{"formula": "reaction RuCp(CO)* → Ru(Cp)* + CO* on Ru(0001)", "xc": "harmonic transition-state theory on RPBE//rev-vdW-DF2", "log10 k_fwd (s⁻¹) at 200 °C": 11.6, "log10 k_fwd (s⁻¹) at 300 °C": 11.9, "log10 k_fwd (s⁻¹) at 400 °C": 12.1, "log10 of the reverse rate coefficient in s⁻¹ per surface site at 300 °C, for unit coverages of the reacting species": 8.1}